DFT results

| crystal | case | theory | remark | substitutional indium energy relative to the most stable indium state there [eV] | energy of the In–vacancy complex on Cu sites above the most stable In configuration there [eV] |
|---|---|---|---|---|---|
| In diffusion along the Cu(111)/Ti-terminated TiN(111) coincidence interface | periodic interface cell with 4:3 surface cells, 30° between the lattices, TiN strain -2.4% × -2.4% | DFT (PBEsol) | the same calculation in r2SCAN missed its lab check; an idealized interface | 0.00 | 0.58 |